Relaxed structures from a DFT study of these cases:
- the reaction Hf* + N2H4(g) → Hf(N2H4)* at a top Hf atom (originally bonded to 6 F; already out on the surface, 6.3 Å from its lattice site) on fluorinated monoclinic HfO2(-111), with 18.3 F per nm²
- the reaction Hf(N2H4)* + 4 F* → Hf vacancy + HfF4(N2H4)(g) at a top Hf atom (originally bonded to 6 F; already out on the surface, 6.3 Å from its lattice site) on fluorinated monoclinic HfO2(-111), with 18.3 F per nm²
- the reaction Hf* + 4 F* → Hf vacancy + HfF4(g) at a top Hf atom (originally bonded to 6 F; already out on the surface, 6.3 Å from its lattice site) on fluorinated monoclinic HfO2(-111), with 18.3 F per nm²
- the reaction Hf* + 4 F* + N2H4(g) → Hf vacancy + HfF4(N2H4)(g) at a top Hf atom (originally bonded to 6 F; already out on the surface, 6.3 Å from its lattice site) on fluorinated monoclinic HfO2(-111), with 18.3 F per nm²
- a top Hf atom (originally bonded to 6 F; already out on the surface, 6.3 Å from its lattice site) carrying 1 N2H4 on fluorinated monoclinic HfO2(-111), with 18.3 F per nm²

They can include metastable forms and reference structures, such as a clean host or a free molecule. Learned potentials proposed many of the starting structures, and made any amorphous part.

A slab (F48H4Hf36N2O48), relaxed in r2SCAN+rVV10 with the first 48 atoms held:
138
Lattice="11.8704 0 0 -4.9449 11.0328 0 0 0 30" pbc="T T F"
F 9.338 1.95 6.002
F 3.736 5.632 6
F -1.868 9.308 6
F 6.496 1.331 6.55
F 0.893 5.012 6.549
F 7.156 8.689 6.55
F 2.478 2.904 6.79
F 8.741 6.584 6.793
F 3.136 10.257 6.793
F -0.059 2.375 6.91
F 6.208 6.051 6.912
F 0.603 9.726 6.913
F 7.902 3.656 7.112
F 2.297 7.333 7.113
F -3.308 11.009 7.113
F 10.588 0.273 7.436
F 4.982 3.952 7.436
F -0.624 7.63 7.437
O 4.238 0.622 7.831
Hf 9.644 2.478 7.787
O -1.368 4.301 7.831
Hf 4.039 6.155 7.787
O 4.898 7.978 7.832
Hf -1.566 9.832 7.787
Hf 6.326 0.195 8.047
Hf 0.721 3.875 8.045
Hf 6.986 7.552 8.046
Hf 3.796 2.488 8.232
Hf -1.809 6.166 8.234
Hf 4.457 9.844 8.233
F 8.348 0.873 8.5
F 2.743 4.551 8.499
F -2.862 8.229 8.502
Hf 0.484 0.349 8.714
Hf 6.749 4.027 8.713
Hf 1.143 7.705 8.713
F 1.806 2.053 8.871
O 5.873 2.157 8.941
F 8.072 5.729 8.873
O 0.267 5.835 8.941
F 2.467 9.407 8.875
O 6.533 9.512 8.942
O -0.677 2.062 9.205
O 5.588 5.74 9.205
O -0.017 9.419 9.206
O 8.494 3.226 9.455
O 2.889 6.904 9.455
O -2.716 10.583 9.456
O 3.78 2.902 10.198
O -1.787 6.591 10.158
O 4.48 10.3 10.164
O 6.583 0.204 10.48
O 0.998 3.803 10.51
O 7.282 7.558 10.463
O 0.234 0.275 10.803
O 6.487 3.939 10.812
O 0.86 7.634 10.806
Hf 5.467 2.005 11.114
Hf -0.064 5.632 11.092
Hf 6.14 9.31 11.06
O 4.885 7.762 11.176
O 4.185 0.428 11.295
Hf -0.276 2.297 11.264
O -1.38 4.077 11.291
Hf 5.972 5.983 11.294
Hf 0.378 9.67 11.293
Hf 8.546 3.495 11.518
Hf 2.923 7.135 11.513
Hf -2.676 10.87 11.504
O 9.651 1.682 11.602
O 4.06 5.351 11.563
O -1.588 9.064 11.599
Hf 8.34 0.111 11.71
Hf -2.846 7.452 11.676
Hf 2.774 3.805 11.848
O 8.016 5.544 12.008
O 2.42 9.229 11.98
O 1.74 1.818 12.189
O 1.681 5.595 12.152
O 7.231 1.904 12.294
O -3.99 9.276 12.293
O -1.196 6.51 12.597
O 5.111 10.162 12.626
O 4.504 2.859 12.706
O 0.501 10.06 13.331
F -0.266 2.599 13.356
O 5.949 6.241 13.372
O 3.49 7.58 13.506
O 8.729 3.664 13.614
O -3.231 7.336 13.831
O -2.352 10.888 13.751
O 8.068 0.013 13.893
F 0.749 7.599 13.922
O 2.41 3.675 13.982
Hf 7.685 5.39 14.118
Hf 2.198 9.076 14.097
F 0.08 5.111 14.225
O 0.175 0.08 14.252
Hf 1.363 1.768 14.328
Hf -3.528 9.308 14.361
Hf 7.724 2.103 14.452
Hf -1.136 6.853 14.549
O 6.479 3.779 14.597
F 6.223 8.711 14.605
Hf 5.172 10.668 14.555
F 5.705 1.309 14.679
F 9.788 1.593 14.834
Hf 4.529 3.359 14.763
Hf 4.776 6.987 14.994
O -1.536 8.813 14.951
Hf -0.616 10.67 14.959
F 3.349 1.625 15.095
O 3.907 5.223 15.183
F -2.475 5.559 15.41
F 3.911 9.211 15.396
Hf 1.76 5.17 15.451
F 0.775 3.161 15.704
F 6.73 6.272 15.717
F 2.455 7.151 15.682
F 1.148 9.745 15.737
F 0.085 6.414 16.166
F 7.736 1.876 16.343
F 1.37 0.845 16.364
F -3.854 9.257 16.385
F 4.713 2.99 16.628
F 5.763 10.669 16.566
F -1.066 10.755 16.813
F 4.895 7.473 16.889
F 2.057 4.726 17.241
Hf -4.395 10.751 17.838
H 6.104 8.325 17.985
H 4.256 8.874 18.633
N 6.243 9.048 18.7
F -0.358 0.995 18.886
F -3.028 10.192 19.002
H 4.765 10.373 19.038
N 4.919 9.385 19.208
H 6.742 8.606 19.469

A slab (F48H4Hf36N2O48), relaxed in r2SCAN+rVV10 with the first 48 atoms held:
138
Lattice="11.8704 0 0 -4.9449 11.0328 0 0 0 30" pbc="T T F"
F 9.338 1.95 6.002
F 3.736 5.632 6
F -1.868 9.308 6
F 6.496 1.331 6.55
F 0.893 5.012 6.549
F 7.156 8.689 6.55
F 2.478 2.904 6.79
F 8.741 6.584 6.793
F 3.136 10.257 6.793
F -0.059 2.375 6.91
F 6.208 6.051 6.912
F 0.603 9.726 6.913
F 7.902 3.656 7.112
F 2.297 7.333 7.113
F -3.308 11.009 7.113
F 10.588 0.273 7.436
F 4.982 3.952 7.436
F -0.624 7.63 7.437
O 4.238 0.622 7.831
Hf 9.644 2.478 7.787
O -1.368 4.301 7.831
Hf 4.039 6.155 7.787
O 4.898 7.978 7.832
Hf -1.566 9.832 7.787
Hf 6.326 0.195 8.047
Hf 0.721 3.875 8.045
Hf 6.986 7.552 8.046
Hf 3.796 2.488 8.232
Hf -1.809 6.166 8.234
Hf 4.457 9.844 8.233
F 8.348 0.873 8.5
F 2.743 4.551 8.499
F -2.862 8.229 8.502
Hf 0.484 0.349 8.714
Hf 6.749 4.027 8.713
Hf 1.143 7.705 8.713
F 1.806 2.053 8.871
O 5.873 2.157 8.941
F 8.072 5.729 8.873
O 0.267 5.835 8.941
F 2.467 9.407 8.875
O 6.533 9.512 8.942
O -0.677 2.062 9.205
O 5.588 5.74 9.205
O -0.017 9.419 9.206
O 8.494 3.226 9.455
O 2.889 6.904 9.455
O -2.716 10.583 9.456
O 3.787 2.895 10.177
O -1.813 6.576 10.174
O 4.481 10.278 10.176
O 6.599 0.196 10.467
O 0.966 3.81 10.467
O 7.285 7.562 10.508
O 0.226 0.261 10.81
O 6.486 3.932 10.807
O 0.854 7.637 10.807
Hf 5.5 1.966 11.048
Hf -0.099 5.641 11.082
Hf 6.159 9.319 11.101
Hf -0.297 2.291 11.249
O 4.889 7.766 11.236
O 4.2 0.432 11.278
O -1.388 4.07 11.336
Hf 5.965 5.984 11.298
Hf 0.367 9.669 11.316
Hf 8.53 3.493 11.529
O 4.038 5.348 11.513
Hf 2.913 7.131 11.509
Hf -2.669 10.838 11.514
O 9.629 1.687 11.577
O -1.583 9.043 11.569
Hf 8.358 0.099 11.725
Hf -2.858 7.461 11.75
Hf 2.722 3.832 11.757
O 7.997 5.536 12.041
O 2.415 9.221 11.986
O 1.74 1.836 12.106
O 1.655 5.589 12.116
O 7.209 1.887 12.3
O -3.968 9.286 12.367
O 4.518 2.917 12.617
O -1.182 6.5 12.63
O 5.133 10.216 12.648
F -0.271 2.449 13.355
O 5.878 6.115 13.392
O 0.449 10.026 13.372
O 3.426 7.477 13.531
O 8.681 3.63 13.634
O -2.274 10.978 13.649
O 2.427 3.654 13.885
O -3.236 7.302 13.886
O 3.104 11.02 13.906
F 0.794 7.492 14.002
Hf 2.159 9.058 14.076
Hf 1.456 1.658 14.2
Hf 7.667 5.366 14.153
F 0.094 4.98 14.271
O 0.208 0.056 14.442
Hf 7.707 2.043 14.47
Hf 4.524 3.256 14.519
F 6.136 8.635 14.458
F 5.6 1.32 14.579
Hf -1.118 6.769 14.591
Hf -3.513 9.316 14.567
Hf 5.171 10.611 14.633
O 6.448 3.706 14.696
F 9.744 1.54 14.929
Hf 4.729 6.89 14.999
O -1.484 8.713 15.005
Hf -0.665 10.589 15.126
F 3.331 1.783 15.337
O 3.975 5.029 15.285
F 9.393 5.485 15.435
F 3.831 9.13 15.353
Hf 1.783 5.03 15.493
F 0.934 2.9 15.712
F 6.644 6.143 15.731
F 1.106 9.538 15.741
F 2.59 6.928 15.805
F -2.65 10.654 15.98
F 0.144 6.293 16.196
F 7.587 1.776 16.349
F 7.734 8.619 16.333
F 5.667 10.302 16.569
F 5.092 7.646 16.836
F 4.678 0.227 16.862
F 2.056 4.531 17.274
Hf 6.384 8.899 18.131
F -4.253 10.351 18.402
F 7.167 7.183 18.533
F 4.666 9.28 18.9
H -3.235 9.491 20.336
H -3.456 7.898 20.404
N 6.743 8.942 20.402
N -3.746 8.77 20.842
H 6.424 9.824 20.793
H 6.199 8.228 20.881

A slab (F48H4Hf36N2O48), relaxed in r2SCAN+rVV10 with the first 48 atoms held:
138
Lattice="11.8704 0 0 -4.9449 11.0328 0 0 0 30" pbc="T T F"
F 9.338 1.95 6.002
F 3.736 5.632 6
F -1.868 9.308 6
F 6.496 1.331 6.55
F 0.893 5.012 6.549
F 7.156 8.689 6.55
F 2.478 2.904 6.79
F 8.741 6.584 6.793
F 3.136 10.257 6.793
F -0.059 2.375 6.91
F 6.208 6.051 6.912
F 0.603 9.726 6.913
F 7.902 3.656 7.112
F 2.297 7.333 7.113
F -3.308 11.009 7.113
F 10.588 0.273 7.436
F 4.982 3.952 7.436
F -0.624 7.63 7.437
O 4.238 0.622 7.831
Hf 9.644 2.478 7.787
O -1.368 4.301 7.831
Hf 4.039 6.155 7.787
O 4.898 7.978 7.832
Hf -1.566 9.832 7.787
Hf 6.326 0.195 8.047
Hf 0.721 3.875 8.045
Hf 6.986 7.552 8.046
Hf 3.796 2.488 8.232
Hf -1.809 6.166 8.234
Hf 4.457 9.844 8.233
F 8.348 0.873 8.5
F 2.743 4.551 8.499
F -2.862 8.229 8.502
Hf 0.484 0.349 8.714
Hf 6.749 4.027 8.713
Hf 1.143 7.705 8.713
F 1.806 2.053 8.871
O 5.873 2.157 8.941
F 8.072 5.729 8.873
O 0.267 5.835 8.941
F 2.467 9.407 8.875
O 6.533 9.512 8.942
O -0.677 2.062 9.205
O 5.588 5.74 9.205
O -0.017 9.419 9.206
O 8.494 3.226 9.455
O 2.889 6.904 9.455
O -2.716 10.583 9.456
O 3.787 2.896 10.179
O -1.811 6.576 10.173
O 4.48 10.28 10.174
O 6.598 0.197 10.466
O 0.969 3.809 10.468
O 7.284 7.561 10.507
O 0.226 0.263 10.809
O 6.485 3.932 10.807
O 0.855 7.636 10.808
Hf 5.5 1.968 11.05
Hf -0.095 5.64 11.082
Hf 6.155 9.319 11.099
Hf -0.297 2.292 11.249
O 4.889 7.764 11.235
O 4.2 0.432 11.275
O -1.388 4.071 11.331
Hf 5.965 5.983 11.301
Hf 0.368 9.67 11.315
Hf 8.53 3.494 11.53
O 4.039 5.346 11.517
Hf 2.914 7.13 11.514
Hf -2.668 10.842 11.508
O 9.63 1.688 11.579
O -1.583 9.044 11.571
Hf 8.357 0.102 11.725
Hf -2.855 7.457 11.741
Hf 2.723 3.83 11.763
O 7.999 5.534 12.038
O 2.416 9.222 11.984
O 1.741 1.836 12.108
O 1.656 5.587 12.121
O 7.208 1.889 12.302
O -3.967 9.289 12.355
O 4.516 2.909 12.626
O -1.178 6.498 12.629
O 5.129 10.215 12.645
F -0.268 2.465 13.354
O 5.883 6.12 13.393
O 0.449 10.033 13.367
O 3.429 7.481 13.536
O 8.687 3.631 13.636
O -2.276 10.975 13.65
O 2.429 3.653 13.894
O -3.232 7.304 13.872
O 3.105 11.025 13.901
F 0.793 7.501 14.002
Hf 2.163 9.063 14.072
Hf 1.451 1.664 14.204
Hf 7.668 5.366 14.152
F 0.094 4.988 14.287
O 0.203 0.059 14.415
F 6.143 8.635 14.429
Hf 7.715 2.044 14.474
Hf 4.523 3.258 14.529
Hf -3.52 9.32 14.528
F 5.601 1.315 14.619
Hf -1.118 6.774 14.588
Hf 5.172 10.608 14.631
O 6.448 3.704 14.686
F 9.749 1.536 14.935
Hf 4.737 6.897 15.014
O -1.489 8.724 15.002
Hf -0.672 10.592 15.113
F 3.337 1.769 15.344
O 3.977 5.033 15.29
F 9.392 5.499 15.438
F 3.823 9.143 15.353
Hf 1.787 5.043 15.503
F 0.932 2.89 15.715
F 6.649 6.137 15.733
F 1.113 9.563 15.733
F 2.593 6.936 15.813
F -2.701 10.661 15.982
F 0.14 6.323 16.199
F 7.586 1.779 16.349
F 7.761 8.595 16.296
F 5.711 10.238 16.543
F 5.131 7.699 16.806
F 4.58 0.105 16.914
F 2.044 4.529 17.274
Hf 6.515 8.905 18.136
H -1.344 8.248 18.218
H -2.738 9.892 18.152
H -2.667 7.244 18.369
F 7.103 7.126 18.607
N -2.167 8.031 18.767
N -3.073 9.149 18.764
F 6.873 10.687 18.806
F 5.014 8.799 19.278
H -3.066 9.553 19.697
